DFT results

cubic zinc sulfide, point defect Sb<sub>Zn</sub>
functional: r2SCAN
shortest Sb–S separation, defect charge +3: 2.37 Å
displacement of Sb from the lattice site in charge state +3: 0.03 Å
shortest Sb–S separation, defect charge +2: 2.49 Å
displacement of Sb from the lattice site in charge state +2: 0.03 Å
shortest Sb–S separation, defect charge -1: 2.60 Å
displacement of Sb from the lattice site in charge state -1: 0.94 Å